Computed values

| compound | system | functional | remark | result |
|---|---|---|---|---|
| amorphous Al3O3N | reaction Al-N + NH3 → Al-NH2 + H-N of one molecule with one Al-N bond, at one 2.04 Å bond picked for a low transition state, with the attacked Al bonded to 1 O and 3 N, and the leaving N to 4 Al at angles of 107°, 110° and 112° to the bond | r2SCAN+rVV10 | a learned potential made the glass; other bonds change too | zero-point shift in the energy of the molecular precursor state at the bond (free gas and empty glass as reference) 0.19 eV; zero-point energy (ZPE) contribution to the transition state energy, referenced to the isolated molecule and the empty glass 0.03 eV; ΔE$_{ZPE}$ for the reaction (starting from the free gas and the empty glass) 0.19 eV |
| BPSG dielectric containing three boron and two phosphorus atoms per 14 silicon atoms (represented by Si$_{28}$B$_6$P$_4$O$_{75}$) | reaction P=O + HCl → P(Cl)-OH of one molecule with one P=O bond, at a 1.45 Å bond chosen as representative, where the P under attack has four O neighbors at 1.45, 1.57, 1.57 and 1.58 Å and the O of the double bond is bonded to 1 P | r2SCAN+rVV10 | the glass is a bond-switching model | zero-point shift in the energy of the molecular precursor state at the bond (free gas and empty glass as reference) 0.06 eV; zero-point energy (ZPE) contribution to the transition state energy, referenced to the isolated molecule and the empty glass 0.14 eV; ΔE$_{ZPE}$ for the reaction (starting from the free gas and the empty glass) 0.16 eV |
| densified amorphous SiO2 | reaction Si-O + NH3 → Si-NH2 + H-O of one molecule with one Si-O bond, at one 1.62 Å bond picked as typical, with the attacked Si bonded to 4 O, and the leaving O to 2 Si at an angle of 137° to the bond | r2SCAN+rVV10 | the glass is a bond-switching model; other bonds change too | zero-point shift in the energy of the molecular precursor state at the bond (free gas and empty glass as reference) 0.20 eV |
| fluorosilicate glass (SiOF) with 7 atomic percent fluorine (model composition Si$_{36}$F$_8$O$_{68}$) | reaction Si-O + H2S → Si-SH + H-O of one molecule with one Si-O bond, a single typical 1.62 Å bond between the attacked Si (bound to 4 O) and the leaving O (bound to 2 Si, bond angle 142°) | r2SCAN+rVV10 | the glass is a bond-switching model | zero-point shift in the energy of the molecular precursor state at the bond (free gas and empty glass as reference) 0.05 eV; zero-point energy (ZPE) contribution to the transition state energy, referenced to the isolated molecule and the empty glass 0.00 eV; ΔE$_{ZPE}$ for the reaction (starting from the free gas and the empty glass) 0.14 eV |
| ZnSnO$_3$ (amorphous) | reaction Zn-O + H2 → Zn-H + H-O of one molecule with one Zn-O bond, for cleavage of one typical Zn–O bond of length 2.06 Å, Zn center bound to 5 O, departing O bound to 2 Sn and 2 Zn, angles at O of 104°, 109° and 110° to the bond | r2SCAN+rVV10 | a learned potential made the glass | zero-point shift in the energy of the molecular precursor state at the bond (free gas and empty glass as reference) 0.17 eV |
| non-crystalline SiBCN with 8 atom % H (represented by Si$_{28}$B$_{24}$N$_{54}$C$_8$H$_{10}$) | reaction B-N + CH3OH → B-OCH3 + H-N of one molecule with one B-N bond, one scissile bond of 1.45 Å picked for a low-energy TS, attacked B centre bearing 3 N, departing N bearing 1 H and 2 B at 104° and 118° to the scissile bond | r2SCAN+rVV10 | the glass is a bond-switching model; this glass's gap and easiest reactions may be those of defects | zero-point shift in the energy of the molecular precursor state at the bond (free gas and empty glass as reference) 0.09 eV |
| Hf$_2$Si$_2$O$_5$N$_2$ (amorphous) | reaction Si-O + NH3 → Si-NH2 + H-O of one molecule with one Si-O bond, at one Si–O bond, 1.61 Å long, picked to give a low transition state, the attacked Si bound to 3 O and 1 N and the leaving O bound to 1 Si and 1 Hf at 166° to the bond | r2SCAN+rVV10 | a learned potential made the glass; other bonds change too | zero-point shift in the energy of the molecular precursor state at the bond (free gas and empty glass as reference) 0.15 eV |
| amorphous GeSe | reaction Ge-Ge + H2O → Ge-OH + H-Ge of one molecule with one Ge-Ge bond, at one 2.59 Å bond picked for a low transition state and for a low product, with the attacked Ge bonded to 2 Se and 1 Ge, and the leaving Ge to 3 Se and 1 Ge at angles of 107°, 116° and 122° to the bond | r2SCAN+rVV10 | a learned potential made the glass | zero-point shift in the energy of the molecular precursor state at the bond (free gas and empty glass as reference) 0.06 eV; ΔE$_{ZPE}$ for the reaction (starting from the free gas and the empty glass) -0.02 eV |